Calculated properties

AlF3 in amorphous form, ligand transfer F* + BCl3 → Cl* + BFCl2, which hands Cl to a top Al atom (originally bonded to 5 F), simulation cell with a 1.39 nm² cross-section parallel to the surface by r2SCAN+rVV10 (remark: one site of one small amorphous model) => length of the new Cl-Al bond in the product 2.08 Å